Calculated properties

When ordered Ge0.375Si0.625 in Amm2, no. 38 (+4.5% biaxial strain in (001), no Poisson relaxation) is calculated with Tersoff (force field), the minimum optical phonon frequency ω_min at the Γ point (imaginary modes negative) is 122.2 cm-1. When Hf4TiCN4 in R3m, no. 160 is calculated with PBE, the average DOS within approximately ±0.2 eV of the Fermi level is 0.307 states/eV per atom. When ZnS in P63mc (-1.6% biaxial strain in the (0001) plane) is calculated with PBEsol, the computed minimum direct energy gap is 2.114 eV. When unstrained ZnS (zincblende, F-43m) is measured, the band gap is 3.68 eV (300 K). When Re6SnGeC2 in P4/mmm, no. 123 is calculated with PBEsol, the mean atomic volume is 13.7 Å3/atom. We ran rVV10 on ordered GeTe0.5Se0.5 in Pmc21, no. 26 (under biaxial strain of +2.4% in the (001) plane) and found that its energy relative to the unstrained structure is 6.958 meV/atom and its average of the two in-plane principal stresses (tension taken as positive) is 1.598 GPa. When InBNP in Cm, no. 8 is calculated with PBE+D3(BJ), the mass density is 4.411 g cm⁻³, the nearest-neighbor distance averaged over all atoms is 1.700 Å, the unit-cell edge length a is 4.142 Å, the length of lattice vector b is 6.128 Å, the unit cell dimension c is 5.334 Å and the interaxial angle β in the conventional cell is 108.4 degrees. We ran MACE-MPA-0 (machine-learned potential) on Ba2YTaO6 in Fm-3m, no. 225 and found that its formation enthalpy is -3.31 eV per atom. When Ni2MnFe in P4/mmm, no. 123 is calculated with PBE, the magnetic moment is 1.88 μB per atom. When InGaAl2P4 in Pm, no. 6 is calculated with MACE-MPA-0 (machine-learned potential), the mean atomic volume is 22.2 Å3/atom. When LaAlO3 in I4/mcm, no. 140 is calculated with r²SCAN (remark: doubtful: it includes the strain energy of another functional's geometry), the total-energy difference E − E_Pm-3m is -1.68 meV/atom. When MoFeIr2B2 in Pmn21, no. 31 is calculated with PBEsol, the unit-cell edge length a is 3.335 Å, the length of lattice vector b is 6.090 Å, the unit cell dimension c is 6.658 Å, the mass density is 13.70 g cm⁻³, the nearest-neighbor distance averaged over all atoms is 2.235 Å and the d_min(Ir–first shell) is 2.129 Å. We ran PBE on Hf2GeSiO8 in P-4m2, no. 115 (1.5 GPa) and found that its mean atomic volume is 10.5 Å3/atom. When Lu2GaAlO6 in R3, no. 146 is calculated with r²SCAN (remark: without LO-TO splitting), the highest phonon wavenumber at q = 0 (without LO–TO splitting) is 717 cm-1. We ran r²SCAN on VWO5 in Amm2, no. 38 and found that its average DOS within approximately ±0.2 eV of the Fermi level is 0.212 states/eV per atom, its near-EF spin polarization is 84.85 % and its maximum spin magnetic moment on a single atom is 0.915 μ_B. When Pd2Au3Ag2Si3 in P2/m, no. 10 is calculated with PBE (remark: doubtful: it includes the strain energy of another functional's geometry), the formation enthalpy is -0.07 eV per atom. We ran MACE-MPA-0 (machine-learned potential) on SnGe2O6 in C222 and found that its mean atomic volume is 18.7 Å3/atom.